monoclinic hafnium(IV) oxide, Sn–H complex (Sn_{Hf}–H_{i}), charge 0, spin 1/2, about C1 symmetry by HSE06 (remark: this charge is never the stable one) -> net spin on all the H atoms 0.00 electrons, net spin on all the Hf atoms 0.07 electrons, net spin on all the O atoms 0.51 electrons, net spin on all the Sn atoms 0.42 electrons
gaseous SiCl3I, 10 Pa in 100 Pa of N2 by unimolecular rate theory on CCSD(T)//PBE0-D3(BJ) (remark: the same calculation in ωB97M-V missed its lab check on main-group rates) -> log10 of an upper bound on the total one-step unimolecular decomposition rate in s⁻¹ (100 °C) -25.6, log10 of an upper bound on the total one-step unimolecular decomposition rate in s⁻¹ (200 °C) -17.1, log10 of an upper bound on the total one-step unimolecular decomposition rate in s⁻¹ (300 °C) -11.8, log10 of an upper bound on the total one-step unimolecular decomposition rate in s⁻¹ (400 °C) -8.1, temperature at which an upper bound on the total one-step unimolecular decomposition rate reaches 0.01 s⁻¹ 700 °C
Cu2O(100) with 5.6×10¹⁴ cm⁻² bridging OH (copper native oxide model), reaction Mo(C6H6)2 → C12H11Mo* + H* (by C-H scission), 1.43 nm² cell by optB88-vdW//r2SCAN+rVV10 (remark: r2SCAN+rVV10 missed its lab check on barriers; a lower path may exist) -> activation barrier (from the adsorbed state) 1.65 eV
wurtzite AlN with Zn on 16.7% of the cation sites and Zr on 16.7% of the cation sites, (0001) film at -1% biaxial strain, one quasi-random Al32Zn8Zr8N48 cell by r2SCAN+rVV10 -> mean Bader charge of Al 2.50 e, mean Bader charge of Zn 1.09 e, mean Bader charge of Zr 2.29 e, mean Bader charge of N -2.23 e
beta-trisilicon tetranitride, interstitial C atom (C_{i}), charge +4, atom: N with 1 C at 1.38 Å and 3 Si at 1.91 to 1.95 Å, 1.4 Å from the defect by r2SCAN -> Bader charge of N (ground state) -1.87 e, change in the Bader charge of N (from the perfect crystal) 0.44 e
ionization of [Cd(C6H5N3)(H2O)5]²⁺ in water to H⁺ and the conjugate base [Cd(C6H4N3)(H2O)5]⁺, ligand, in any protonation state: benzotriazole by ωB97M-V/C-PCM//B3LYP-D4 with no outer waters and a literature proton hydration energy (remark: the same calculation in ωB97M-V/SMD missed its lab check) -> pKa at 25 °C 2.5
A15 trimolybdenum silicide (Pm-3n, no. 223), r2SCAN structure by r2SCAN+SOC -> product ρλ of resistivity and mean free path (constant mean free path) 9.72 ×10⁻¹⁶ Ω m²
Hf0.5Zr0.5O2:Y (Pca2₁, 6.25% cation-site substitution, 1.56% of O sites vacant for charge balance), (111) film at +2% biaxial strain, one quasi-random Hf15Zr15Y2O63 cell by PBEsol (remark: not checked against measurements) -> mean static permittivity (at fixed strain) 27.8, static permittivity normal to the film (at fixed strain) 26.3, mean optical permittivity 5.23, static permittivity along the long axis a (at fixed strain) 22.6, static permittivity along b (at fixed strain) 29.4, static permittivity along the polar axis c (at fixed strain) 31.5
cubic diamond (carbon), diffusion of C-site As via C vacancies, path: the lowest for long-range travel, charge -1 by r2SCAN (remark: depends on the cell's size; a rival form or path lies close; this method missed its lab check) -> migration barrier at a hydrostatic volume change of -1.5% 8.665 eV, migration barrier at a hydrostatic volume change of +1.5% 8.253 eV, migration barrier at +2% biaxial strain in the (001) plane in the most favourable orientation 7.584 eV, migration barrier at -1% strain under uniaxial stress along [110] in the most favourable orientation 8.309 eV, migration barrier at +1% strain under uniaxial stress along [110] in the most favourable orientation 8.339 eV
low-k organosilicate glass (SiCOH) with a 2:3 CH3:Si ratio (Si27C18O45H54 supercell), reaction Si-O + CH3OH → Si-OCH3 + H-O of one molecule with one Si-O bond, at one 1.62 Å bond picked as typical, with the attacked Si bonded to 4 O, and the leaving O to 2 Si at an angle of 145° to the bond by transition-state theory on r2SCAN+rVV10 (remark: not checked against measurements; the glass is a bond-switching model; no tunnelling or back reaction) -> log10 of the prefactor in s⁻¹ (including the zero-point term, 900 °C) 11.8
Si4O5N2 glass, one Ar atom, at one cell's lowest site, centred 2.85 Å from the nearest atom of the undisturbed glass, closest contact Ar to O 2.94 Å by r2SCAN+rVV10 (remark: not checked against measurements; a learned potential made the glass) -> solution energy (from the free gas, negative if bound) -0.10 eV, zero-point correction to the solution energy 0.02 eV
splitting of a free SeO2Br2 molecule into neutral SeOBr2 and O fragments by B2GP-PLYP-D3(BJ)//ωB97X-D3(BJ) (remark: not checked against measurements) -> bond dissociation energy at 0 K 2.19 eV
one added water molecule (whole or as two hydroxyls) in amorphous In-Zn oxide (In:Zn = 1:3), at a site beside a void where it rests at charge 0 as two hydroxyls, with O bonded to Zn at 2.00 Å, Zn at 2.02 Å, Zn at 2.04 Å, and O bonded to In at 2.16 Å, Zn at 2.21 Å, Zn at 2.26 Å, Fermi level at the conduction band minimum, against water vapour by HISS (remark: a learned potential made the glass; not checked against measurements, and a related check on crystals missed; without dispersion; one site in one model) -> formation energy (charge 0) -0.98 eV
otherwise H-terminated Si(001)-(2×1) with rebonded SB steps, reaction SiH3Cl(g) → SiH3* + Cl* (dissociative adsorption) at two neighbouring rebonded atoms at a step's foot (bare Si and bare Si), 4.73 nm² cell by RPBE//r2SCAN+rVV10 (remark: not checked against measurements) -> adsorption energy before reaction (negative if bound) 0.15 eV, reaction energy (from the separated reactants to the product) -2.06 eV
MoSi2 (moly disilicide), step along [3-31] on the (110) surface, C11b structure, unreconstructed, one layer high, from the vicinal (3 2 -3) surface with terraces 5.6 Å wide by LDA on rescaled PBEsol geometries (remark: the same calculation in r2SCAN+rVV10 missed its lab check) -> step formation energy per period 1242 meV, step formation energy per length 159.4 meV/Å
PtLi (P-6m2, no. 187) by RPBE (remark: not checked against measurements) -> ballistic conductance per area (across the (0001) plane) 0.249 ×10¹⁵ S/m², ballistic conductance per area (across the (10-10) plane) 0.882 ×10¹⁵ S/m², ballistic conductance per area (across the (11-20) plane) 0.930 ×10¹⁵ S/m², ballistic conductance per area (across the (10-11) plane) 0.792 ×10¹⁵ S/m², ballistic conductance per area (mean over all planes) 0.759 ×10¹⁵ S/m²
SrTiO3 (perovskite, 4 f.u. cell, 1 La in place of Sr, 1 Al in place of Ti), lowest arrangement found, (111) film clamped to the lattice of SrRuO3, space group P1, pseudocubic axes a ≤ b ≤ c by LDA (remark: not checked against measurements; functionals disagree on how polar it is; for one orientation of the dopants; the cell is polar, so this may be a frozen ferroelectric's response; omits the quantum motion that keeps real SrTiO3 non-polar; includes local shifts around the defects) -> ionic polarization from formal charges 2.2 μC/cm²
single W adatom on a free-standing pristine 1H-MoS2 monolayer by r2SCAN+rVV10 (remark: this method missed its lab check) -> energy relative to the free atom (at the transition state for passing through) -0.35 eV, energy relative to bulk W (at the transition state for passing through) 8.01 eV
zincblende Si0.5Ge0.5, interstitial C atom (C_{i}), an ordered alloy, charge +1, C2v symmetry by r2SCAN -> mean distance from C to 2 Si neighbours (for the defect's C, 64-site cell, one k-point) 1.836 Å, net spin moment 1 μB
SiCl3CH2CHCH2 adsorbed on Co/Si-terminated CoSi(100) by rev-vdW-DF2 (remark: this method missed its lab check on binding energies; an adsorbed state has a lower form, perhaps behind a barrier) -> harmonic free energy of adsorption at 10 Pa (200 °C) -0.13 eV, harmonic free energy of adsorption at 10 Pa (300 °C) 0.18 eV, harmonic free energy of adsorption at 10 Pa (400 °C) 0.48 eV
*Al(CH3CH(CH2)CH3)3 + *ScCl3 → *Al(CH3CH(CH2)CH3)3Cl + *ScCl2 step over the Al–Sc-terminated Al3Sc (111) facet by r2SCAN+rVV10//rev-vdW-DF2 (remark: this method puts whole depositions too far uphill) -> reaction energy (each species adsorbed separately) 1.12 eV
gas-phase reaction B(NEt2)3 + HF → BF(NEt2)2 + HNEt2 by PBE0-D3(BJ) (remark: not checked against measurements; the barrier from the reactants' complex may be much higher) -> activation enthalpy at 298 K (one step, from separated reactants) 40.4 kJ/mol, activation entropy at 298 K and 1 bar (one step, from separated reactants) -141 J/(mol K)
wurtzite CdS (P63mc), Fe on Cd's site by r2SCAN+rVV10 with HSE06 band edges (remark: such peaks were too low in GaN; this method missed its lab check on levels) -> emission peak if radiative (hole capture at charge 0) 0.90 eV
vapor-phase ligand metathesis of MoF6 with BH3 giving MoHF5 and BH2F by ωB97X-D3(BJ) -> reaction entropy at 298 K and 1 bar 36.7 J/(mol K), zero-point contribution to the reaction enthalpy 7.1 kJ/mol
rearranged form of bare C54-TiSi2(001), after adsorbing 5.1 Cl per nm², 1.57 nm² cell by rev-vdW-DF2//r2SCAN+rVV10 (remark: a rebuilt layer, which a real surface needn't reach) -> work function 5.89 eV, change in work function from the unmodified surface 1.31 eV
non-crystalline In–Ga–Zn oxide with [In]:[Ga]:[Zn] = 1:2:1, Ga atom (neighbours O at 1.79, 1.80 and 1.86 Å; nearest metal Ga at 3.03 Å; 2.61 Å from the defect) at an O vacancy holding one H (charge 0; as H on metal; the missing O was bonded to 1 In and 2 Ga; nearest metals Ga at 1.9 Å, In at 2.1 Å, Ga at 2.6 Å, Zn at 2.7 Å and In at 3.3 Å) by HSE06 on r2SCAN geometries (remark: a learned potential made the glass; this form is never the stable one in HSE06) -> net s spin on the atom (in its PAW sphere) 0.031 electrons, net p spin on the atom (in its PAW sphere) 0.058 electrons, net d spin on the atom (in its PAW sphere) 0.013 electrons
isolated C adatom on W(110) by transition-state theory on r2SCAN+rVV10 (remark: this method missed its lab check on barriers) -> rate per path of hopping in the easiest direction (25 °C) 1.2e-06 s⁻¹, rate per path of hopping in the easiest direction (100 °C) 0.0076 s⁻¹, rate per path of hopping in the easiest direction (250 °C) 160 s⁻¹, rate per path of hopping in the easiest direction (400 °C) 40000 s⁻¹
Cu (copper) (Fm-3m, no. 225), Mo diffusing by the vacancy mechanism, on Cu's site, paired with a vacancy of Cu by RPBE on r2SCAN geometries (remark: not checked against measurements) -> migration barrier (in all three dimensions) 0.89 eV, top of the highest hop in which the guest moves (above the lowest guest-vacancy pair) 0.89 eV, solute-vacancy binding energy (positive if they attract) 0.03 eV
ZrF4 (zirconium(IV) fluoride) (P2_1/c, no. 14) by r2SCAN+rVV10//rev-vdW-DF2 (remark: not checked against measurements) -> formation energy -4.1 eV per atom [lab value: ZrF4 (C2/c): formation enthalpy = -445 kcal/mol, or -3.86 eV/atom (single crystal, 298 K)]
a-SiO2 with 4.1 OH/nm², reaction O-Si(SiCl3)Cl2* + H2O → O-Si(SiCl3)Cl(OH)* + HCl (co-reactant's ligand exchange; following O-H* + Si2Cl6 → O-Si(SiCl3)Cl2* + HCl; the grafted Si is bonded to one O of the surface; SiCl3 = trichlorosilyl), 1.45 nm² cell by ωB97M-V//r2SCAN+rVV10 with a CCSD(T) cluster correction (remark: not checked against measurements; one patch of a glass that a learned potential made) -> adsorption energy before reaction (negative if bound) -0.49 eV, reaction energy (from the separated reactants to the separated products) -0.28 eV, reaction energy (from the separated reactants to the adsorbed products, before desorption) -0.48 eV, desorption energy of the gaseous product 0.20 eV
a-InGaZnO4 (cooling rate 270 K/ps), Ga atom (bonded to 4 O at 1.85 to 1.91 Å), defect-free, quenched sample 5 by r2SCAN (remark: such values missed their lab check; a learned potential made the glass) -> quadrupole coupling C_Q of ⁷¹Ga 13.6 MHz, field-gradient asymmetry η 0.82
amorphous Al2O3 with 7.2 OH per nm², WCl5 adsorbed on a full inhibitor layer of (dimethylamino)trimethylsilane (bound by SiMe3(NMe2) + H* → SiC3H9* + C2H7N; 2.7 per nm²), less one molecule per cell,, 1.11 nm² cell by transition-state theory on rev-vdW-DF2//r2SCAN+rVV10 (remark: not checked against measurements; one patch of a glass that a learned potential made; the slab has a lower form; with estimated vibrations) -> Arrhenius activation energy of molecular desorption (400 °C) 1.18 eV, log10 of the rate constant of molecular desorption in s⁻¹ (250 °C) 6.7, log10 of the rate constant of molecular desorption in s⁻¹ (400 °C) 9.2, log10 of the rate constant of molecular desorption in s⁻¹ (550 °C) 10.8